DFT results

According to ωB97M-V/SMD//B3LYP-D4, the aqueous oxidation of the Si-Si bond of Si(SiH3)F2-SiH3 (a cluster model of silicon) by peracetic acid (3 further explicit waters, etchant at 1 mol/L, multistep oxidation) (remark: this method missed its lab check) has a gas-phase electronic component of the free-energy barrier at 25 °C of 67.2 kJ mol⁻¹, an implicit solvation term in ΔG‡ (25 °C) of -63.1 kJ mol⁻¹, a ZPE correction to the activation free energy at 25 °C of 0.3 kJ mol⁻¹, a thermal enthalpy correction to ΔG‡ (excluding ZPE) at 25 °C of -0.8 kJ mol⁻¹ and an activation entropy term −TΔS‡ at 25 °C of 54.6 kJ mol⁻¹.

At the ωB97M-V/SMD//B3LYP-D4 level, the aqueous cleavage of the Al-N bond of [Al(OH)3-NH2]⁻ (a cluster model of AlN in an alkali) by F⁻ (with 3 extra explicit water molecules and 1 M etchant, route where the new group first attaches to the metal) (remark: this method missed its lab check; continuum solvation is poor at so high a charge; the metal has fewer neighbors than in many solids, so may react far more easily than its film; the metal may hold too few waters; ωB97M-V's barriers on metals are below measured ones) shows a gas-phase electronic component of the free-energy barrier at 25 °C of 80.8 kJ mol⁻¹, an implicit solvation term in ΔG‡ (25 °C) of -41.2 kJ mol⁻¹, a ZPE correction to the activation free energy at 25 °C of -3.9 kJ mol⁻¹, a thermal enthalpy correction to ΔG‡ (excluding ZPE) at 25 °C of -0.5 kJ mol⁻¹ and an activation entropy term −TΔS‡ at 25 °C of 3.5 kJ mol⁻¹.

At the ωB97M-V/SMD//B3LYP-D4 level, the aqueous cleavage of the Si-Si bond of Si(OH)F-Si on an edge of a ten-atom cage cut from silicon and capped with H, as on a (100) face (a cluster model of silicon) by HF2⁻ (3 further explicit waters, etchant at 1 mol/L, associative path) (remark: this method missed its lab check) shows a gas-phase electronic component of the free-energy barrier at 25 °C of -130.0 kJ mol⁻¹, an implicit solvation term in ΔG‡ (25 °C) of 108.1 kJ mol⁻¹, a ZPE correction to the activation free energy at 25 °C of -3.2 kJ mol⁻¹, a thermal enthalpy correction to ΔG‡ (excluding ZPE) at 25 °C of 1.2 kJ mol⁻¹ and an activation entropy term −TΔS‡ at 25 °C of 51.7 kJ mol⁻¹.

According to ωB97M-V/SMD//B3LYP-D4, the Si-O bond-breaking step in wet etching of low-k SiCOH (modeled by the Si(CH$_3$)(OH)$_2$-OH cluster) by HF in water (3 additional explicit H₂O, etchant at 1 mol L⁻¹, associative reaction path) (remark: this method missed its lab check) has a gas-phase electronic component of the free-energy barrier at 25 °C of 0.3 kJ mol⁻¹, an implicit solvation term in ΔG‡ (25 °C) of 13.9 kJ mol⁻¹, a ZPE correction to the activation free energy at 25 °C of 8.4 kJ mol⁻¹, a thermal enthalpy correction to ΔG‡ (excluding ZPE) at 25 °C of -2.5 kJ mol⁻¹ and an activation entropy term −TΔS‡ at 25 °C of 53.7 kJ mol⁻¹.

At the ωB97M-V/SMD//B3LYP-D4 level, the aqueous cleavage of the Hf-O bond of Hf(OH)3-OAl(OH)2(H2O) (a cluster model of doped or mixed HfO2) by HF2⁻ (with 3 extra explicit water molecules and 1 M etchant, route where the new group first attaches to the metal) (remark: this method missed its lab check; the metal has fewer neighbors than in many solids, so may react far more easily than its film; the metal may hold too few waters; ωB97M-V's barriers on metals are below measured ones; forms with a further bridge, which can be much lower, were left out) shows a gas-phase electronic component of the free-energy barrier at 25 °C of 34.9 kJ mol⁻¹, an implicit solvation term in ΔG‡ (25 °C) of 24.7 kJ mol⁻¹, a ZPE correction to the activation free energy at 25 °C of -0.9 kJ mol⁻¹, a thermal enthalpy correction to ΔG‡ (excluding ZPE) at 25 °C of -3.0 kJ mol⁻¹ and an activation entropy term −TΔS‡ at 25 °C of 5.1 kJ mol⁻¹.

According to ωB97M-V/SMD//B3LYP-D4, the aqueous cleavage of the Si-N bond of SiF3-NHSiH3 (a cluster model of silicon nitride) by H3PO4 (3 further explicit waters, etchant at 1 mol/L, associative path) (remark: this method missed its lab check; ωB97M-V's Si-N barriers are far below those from measured etch rates) has a gas-phase electronic component of the free-energy barrier at 25 °C of 60.3 kJ mol⁻¹, an implicit solvation term in ΔG‡ (25 °C) of 9.4 kJ mol⁻¹, a ZPE correction to the activation free energy at 25 °C of -16.2 kJ mol⁻¹, a thermal enthalpy correction to ΔG‡ (excluding ZPE) at 25 °C of 4.8 kJ mol⁻¹ and an activation entropy term −TΔS‡ at 25 °C of -14.4 kJ mol⁻¹.

According to ωB97M-V/SMD//B3LYP-D4, HF attack on a SiH(SiH$_3$)$_2$-GeH$_3$ cluster representing SiGe with Si–Ge bond rupture in aqueous medium (3 additional explicit H₂O, etchant at 1 mol L⁻¹, associative reaction path) (remark: this method missed its lab check; ωB97M-V's barriers for Ge and SiGe are far above those from measured etch rates) has a gas-phase electronic component of the free-energy barrier at 25 °C of 113.9 kJ mol⁻¹, an implicit solvation term in ΔG‡ (25 °C) of -57.8 kJ mol⁻¹, a ZPE correction to the activation free energy at 25 °C of 1.7 kJ mol⁻¹, a thermal enthalpy correction to ΔG‡ (excluding ZPE) at 25 °C of 2.0 kJ mol⁻¹ and an activation entropy term −TΔS‡ at 25 °C of 46.2 kJ mol⁻¹.

At the ωB97M-V/SMD//B3LYP-D4 level, the aqueous cleavage of the Zn-O bond of Zn(OH)(H2O)2-OZn(OH)(H2O)2 (a cluster model of an oxide of In, Ga, Zn or Sn, such as IGZO or ITO) by water (3 extra explicit H2O, pure water, hydrolysis reaction) (remark: this method missed its lab check; the metal has fewer neighbors than in many solids, so may react far more easily than its film; the metal may hold too few waters; ωB97M-V's barriers on metals are below measured ones; forms with a further bridge, which can be much lower, were left out) shows a gas-phase electronic component of the free-energy barrier at 25 °C of 35.3 kJ mol⁻¹, an implicit solvation term in ΔG‡ (25 °C) of -1.9 kJ mol⁻¹, a ZPE correction to the activation free energy at 25 °C of -0.9 kJ mol⁻¹, a thermal enthalpy correction to ΔG‡ (excluding ZPE) at 25 °C of -0.2 kJ mol⁻¹ and an activation entropy term −TΔS‡ at 25 °C of 1.2 kJ mol⁻¹.

At the ωB97M-V/SMD//B3LYP-D4 level, the aqueous oxidation of the Ge-Si bond of Ge(SiH3)(OH)2-SiH3 (a cluster model of SiGe) by peracetic acid with HF (stepwise oxidation mechanism, with 3 additional explicit waters, etchant as a preformed complex at 1 M) (remark: this method missed its lab check; ωB97M-V's barriers for Ge and SiGe are far above those from measured etch rates) shows a gas-phase electronic component of the free-energy barrier at 25 °C of 30.4 kJ mol⁻¹, an implicit solvation term in ΔG‡ (25 °C) of -11.3 kJ mol⁻¹, a ZPE correction to the activation free energy at 25 °C of 3.6 kJ mol⁻¹, a thermal enthalpy correction to ΔG‡ (excluding ZPE) at 25 °C of -1.1 kJ mol⁻¹ and an activation entropy term −TΔS‡ at 25 °C of 57.2 kJ mol⁻¹.

According to ωB97M-V/SMD//B3LYP-D4, Si-Si cleavage by F⁻(aq) in SiGe modeled as the SiH$_2$(OH)-Si(SiH$_3$)(GeH$_3$)$_2$ cluster (3 additional explicit H₂O, etchant at 1 mol L⁻¹, associative reaction path) (remark: this method missed its lab check) has a gas-phase electronic component of the free-energy barrier at 25 °C of -127.2 kJ mol⁻¹, an implicit solvation term in ΔG‡ (25 °C) of 111.9 kJ mol⁻¹, a ZPE correction to the activation free energy at 25 °C of 8.3 kJ mol⁻¹, a thermal enthalpy correction to ΔG‡ (excluding ZPE) at 25 °C of -0.6 kJ mol⁻¹ and an activation entropy term −TΔS‡ at 25 °C of 56.4 kJ mol⁻¹.

At the ωB97M-V/SMD//B3LYP-D4 level, the wet-etch step in which HF and H$_3$O⁺ in water jointly break the Hf-O bond of the HfO$_2$ cluster model Hf(OH)$_3$-OHf(OH)$_3$ (3 additional explicit water molecules, 1 M preassociated etchant, incoming ligand binds to the metal first) (remark: this method missed its lab check; the metal has fewer neighbors than in many solids, so may react far more easily than its film; the metal may hold too few waters; ωB97M-V's barriers on metals are below measured ones; forms with a further bridge, which can be much lower, were left out) shows a gas-phase electronic component of the free-energy barrier at 25 °C of 93.6 kJ mol⁻¹, an implicit solvation term in ΔG‡ (25 °C) of -29.1 kJ mol⁻¹, a ZPE correction to the activation free energy at 25 °C of 1.6 kJ mol⁻¹, a thermal enthalpy correction to ΔG‡ (excluding ZPE) at 25 °C of -2.4 kJ mol⁻¹ and an activation entropy term −TΔS‡ at 25 °C of 3.9 kJ mol⁻¹.

At the ωB97M-V/SMD//B3LYP-D4 level, aqueous-phase silicon–oxygen bond cleavage by HF in hydrogen silsesquioxane modeled as the SiH(OH)$_2$–OSiH$_3$ cluster (3 additional explicit H₂O, etchant at 1 mol L⁻¹, associative reaction path) (remark: this method missed its lab check) shows a gas-phase electronic component of the free-energy barrier at 25 °C of 21.8 kJ mol⁻¹, an implicit solvation term in ΔG‡ (25 °C) of -26.5 kJ mol⁻¹, a ZPE correction to the activation free energy at 25 °C of 7.1 kJ mol⁻¹, a thermal enthalpy correction to ΔG‡ (excluding ZPE) at 25 °C of -1.5 kJ mol⁻¹ and an activation entropy term −TΔS‡ at 25 °C of 53.1 kJ mol⁻¹.